Ga-O bond breaking by HCl(aq) in Ga2O3 modeled as a Ga(OH)F(H2O)-OGa(OH)2(H2O) cluster (1 M pre-complexed etchant, +3 explicit H2O, new metal-ligand bond forms first) was studied in ωB97M-V/C-PCM//B3LYP-D4 (remark: this method missed its lab check; the metal has fewer neighbors than in many solids, so may react far more easily than its film; the metal may hold too few waters; ωB97M-V's barriers on metals are below measured ones; forms with a further bridge, which can be much lower, were left out), where its ΔG‡ at 25 °C (maximum rise in G from the reactants or any prior minimum) equals 35.8 kJ mol⁻¹ and its log10 of the Eyring rate constant per bond (s⁻¹) at 25 °C and 1 M preassociated etchant equals 6.5. Within HSE06, w-Al0.67Sc0.33N with 6.25% Si and 2.08% compensating vacancies on the cation sublattice (cell and ions relaxed to zero stress, single Al28Sc16Si3N48 SQS cell) (remark: this method missed its lab check) is found to have a calculated bandgap (counting any defect levels) of 3.8 eV. Within r2SCAN+rVV10, Pca2₁ HfO2 ((001) film, equibiaxial strain +2% (tensile positive)) is found to have a crystal volume per cation-sublattice site of 34.05 Å^3, an average anion off-centring along the polar direction, relative to the fluorite sites of 0.266 Å and a mean in-plane stress (tensile positive) of 8.9 GPa. a free-standing (111) film of 5 cation layers cut from monoclinic (P21/c) ZrO2 (with 3 NH3 taken up on each face per 49 Å² cell) was studied in r2SCAN+rVV10 (remark: not checked against measurements), where its cation-plane spacing d(1–2), numbered from the outermost plane, mean of top and bottom equals 2.839 Å and its cation-plane spacing d(2–3), numbered from the outermost plane, mean of top and bottom equals 2.846 Å. the reaction Si(GeH3)(OH)2-H + F⁻ (Si-H cleavage, aqueous, SiGe cluster model) (1 M etchant, 3 more waters treated explicitly, associative channel) was studied in LC-ωPBE-D3(BJ)/SMD//B3LYP-D4 (remark: this method missed its lab check), where its ΔG‡ at 25 °C (maximum rise in G from the reactants or any prior minimum) equals 80.5 kJ mol⁻¹ and its log10(k_Eyring/s⁻¹) per bond at 25 °C with 1 mol/L etchant equals -1.3. An O atom (bonded to 3 In and 1 Zn; 2.85 Å from the defect) at interstitial H (charge +1; as a hydroxyl; nearest metals In at 2.4 Å, In at 2.6 Å, Zn at 2.8 Å, Zn at 2.8 Å and Ga at 2.8 Å) in amorphous InGaZnO4 (cooled at 270 K/ps) was studied in LAK on r2SCAN geometries (remark: such values missed their lab check; a learned potential made the glass), where its nuclear quadrupole coupling constant C_Q of ¹⁷O equals 3.49 MHz. La_Hf in an MIM capacitor (monoclinic HfO2(010) dielectric, Mo(110) electrodes, 5.6 extra O/nm²) (in m-HfO2, 8.0 Å from the outermost atomic plane of the electrode at interface 1, coordinated by 7 O, 9.4×10¹³ cm⁻²) was studied in LAK (remark: one site in one model; not checked against measurements), where its energy of formation with respect to double hexagonal close-packed lanthanum and hexagonal close-packed hafnium, with the Fermi level set by the electrode equals 1.63 eV. Within optB88-vdW//r2SCAN+rVV10, the reaction O-H* + MoF6 → O-MoF5* + HF at a full inhibitor layer of bis(dimethylamino)dimethylsilane (bound by SiMe2(NMe2)2 + H* → SiC4H12N* + C2H7N; 1.8 per nm²) on amorphous Al2O3 with 7.2 OH per nm² (1.11 nm² cell) (remark: not checked against measurements; one patch of a glass that a learned potential made; the slab has a lower form; the top may be a constrained point on the way into the layer) is found to have an ETS − E(separated reactants) of -0.16 eV and a transition-state destabilization by the inhibitor (positive if raised), inhibited minus uninhibited surface at their respective best sites of 0.78 eV. gaseous Zn(C2H5)Cl (10 Pa in 100 Pa N2) was studied in unimolecular rate theory on PBE0-D3(BJ) (remark: the same calculation in ωB97M-V missed its lab check on main-group rates), where its log10 k_uni (k_uni in s⁻¹, summed over all one-step decomposition channels) at 100 °C equals -17.7, its log10 k_uni (k_uni in s⁻¹, summed over all one-step decomposition channels) at 200 °C equals -11.1, its log10 k_uni (k_uni in s⁻¹, summed over all one-step decomposition channels) at 300 °C equals -6.8, its log10 k_uni (k_uni in s⁻¹, summed over all one-step decomposition channels) at 400 °C equals -3.7 and its onset temperature of one-step unimolecular decomposition, criterion k_tot = 0.01 s⁻¹ equals 470 °C. Within r2SCAN+rVV10 with HSE06 band edges, interstitial Co in 2H-WSe2 (space group P6_3/mmc) (remark: a lower state may be missing; a charge may not be stable) is found to have a 0–0 transition energy for hole capture starting from charge state 0 of 0.79 eV, a relaxation energy for hole capture in charge state 0 of 0.17 eV, a mean phonon energy ħω for hole capture at q = 0 of 29 meV, a lower bound to the Huang-Rhys S factor for hole capture at a centre in charge state 0 of 5.8, a classical activation energy for non-radiative capture of a hole by the defect with charge 0 of 0.57 eV and a PL FWHM (300 K, hole capture, initial charge 0) of 0.23 eV. Within r2SCAN+rVV10, one Mo atom on free-standing pristine monolayer 1H-MoS2, at 4% biaxial tension (at its deepest site) is found to have a Hirshfeld moment on Mo of 0.00 μ_B and a total magnetization of 0 μ_B. Within PBEsol on HSE06 geometries, the Te–vacancy pair (Te_Si–V_Si) in diamond cubic Si (space group Fd-3m) (charge -1, spin 1/2, about Cs symmetry, nucleus: Si with 3 Si at 2.36 to 2.40 Å, with the most spin, mean of 2 alike) is found to have an atomic spin population (Voronoi partitioning) of 0.184 electrons. A Ga atom (bonded to 5 O; 3.89 Å from the defect) at an O vacancy holding one H (charge -1; as H on metal; the missing O was bonded to 1 In and 3 Zn; nearest metals Ga at 1.5 Å, In at 1.8 Å, Zn at 2.5 Å, Zn at 2.6 Å and Zn at 3.3 Å) in amorphous In-Ga-Zn-O (In:Ga:Zn = 1:1:4) was studied in LAK on r2SCAN geometries (remark: such values missed their lab check; a learned potential made the glass; metals trap two of the electrons, and in HSE06 such forms are almost never as stable as charge +1), where its gallium-71 quadrupolar coupling C_Q equals -15.8 MHz. Within HSE06 on r2SCAN+rVV10 geometries, Ge-doped rocksalt Al0.75Sc0.25N with Ge on 6.25% of cation sites and charge-compensating cation vacancies on 2.08% (cell and ions relaxed to zero stress, single Al32Sc12Ge3N48 SQS cell) (remark: this method missed its lab check) is found to have a calculated bandgap (counting any defect levels) of 3.0 eV. The 96 O atoms in amorphous In-Ga-Zn-O (In:Ga:Zn = 5:1:3) (quenched sample no. 1, free of defects) was studied in r2SCAN (remark: such values missed their lab check; a learned potential made the glass), where its mean absolute ¹⁷O quadrupolar coupling constant C_Q over all sites equals 2.80 MHz, its mean absolute ¹⁷O quadrupolar coupling constant C_Q over the 23 sites coordinated by 3 metal atoms equals 4.15 MHz and its mean absolute ¹⁷O quadrupolar coupling constant C_Q over the 73 sites coordinated by 4 metal atoms equals 2.37 MHz. the Ru(0001) slab with adsorbed Al(acac)(CH3)2 (acac: acetylacetonate) was studied in optB88-vdW//rev-vdW-DF2 (remark: the same calculation in rev-vdW-DF2 missed its lab check on binding energies; a pose with a barely broken bond is lower; some starts fell apart, so it may be short-lived), where its Gibbs adsorption energy within the harmonic approximation at 200 °C and 10 Pa equals -0.58 eV, its Gibbs adsorption energy within the harmonic approximation at 300 °C and 10 Pa equals -0.23 eV and its Gibbs adsorption energy within the harmonic approximation at 400 °C and 10 Pa equals 0.11 eV. The reaction AlI3* → AlI3(g) at the added Al atom (originally bonded to 5 F) on alpha-AlF3 (01-12) slab with one surplus AlF3 formula unit on the surface (in-plane supercell area: 1.92 nm2) was studied in ωB97M-V//r2SCAN+rVV10 (remark: not checked against measurements; a state may be metastable), where its E_des of the etch product equals 2.70 eV. Within r2SCAN+rVV10, NH3/a-SiO2 (4.1 F nm⁻²) (molecularly adsorbed at 0.69 per nm²) (remark: one small patch, and a learned potential made the glass; the surface is metastable, as it has a lower form) is found to have a length of the shortest adsorbate-to-surface N-Si bond of 2.03 Å, a min. d(H···F), H-bond with the adsorbed molecule's N-H as the donor of 2.01 Å and a largest change in N–H bond distance upon adsorption of 0.003 Å. Within r2SCAN, Sc substituting for Ce in ceria (CeO2) (space group Fm-3m) (remark: this charge state isn't settled) is found to have a nearest-neighbor Sc-O distance (charge state +3) of 2.06 Å and a Sc displacement from the ideal lattice site, charge state +3 of 0.44 Å. the gas-phase dissociative ionization e⁻ + CoCl(CO) → Co(CO) + Cl⁺ + 2 e⁻ was studied in PBE0-D3(BJ)//ωB97X-D3(BJ) (remark: not checked against measurements), where its thermochemical threshold at 0 K equals 17.72 eV. orthorhombic LuLaO3 was studied in PBEsol (remark: this method missed its lab check; 4f levels left out), where its calculated bandgap equals 4.5 eV. As measured, LuLaO3 (Pnma) has an optical gap of 5.6 eV (perovskite). Within ωB97M-V with measured sublimation enthalpies, the reaction MoO2Cl2(g) + 3/2 N2H4(g) → Mo(s) + 3/2 N2(g) + 2 HCl(g) + 2 H2O(g) (remark: this method missed its lab check) is found to have a reaction enthalpy at 298 K of -2.35 eV. Within harmonic transition-state theory on r2SCAN+rVV10//rev-vdW-DF2, the reaction NbCp(CO)* → Nb(Cp)* + CO* on Si-terminated NbSi2(10-12) (remark: the same calculation in rev-vdW-DF2 missed its lab check on barriers; the surface itself rearranges; no saddle, as the path falls straight to the products) is found to have a log10 of the forward rate coefficient in s⁻¹ at 200 °C of 10.3, a log10 of the forward rate coefficient in s⁻¹ at 300 °C of 10.9 and a log10 of the forward rate coefficient in s⁻¹ at 400 °C of 11.3. a lone Co adatom on an Zr-doped Co(0001) surface (1/4 of top-layer sites substituted) was studied in transition-state theory on r2SCAN+rVV10 with RPBE's prefactor (remark: not checked against measurements; the added element's arrangement is assumed), where its jump rate per path along the easiest diffusion direction at 25 °C equals 0.0011 s⁻¹, its jump rate per path along the easiest diffusion direction at 100 °C equals 1.7 s⁻¹, its jump rate per path along the easiest diffusion direction at 250 °C equals 7200 s⁻¹ and its jump rate per path along the easiest diffusion direction at 400 °C equals 750000 s⁻¹.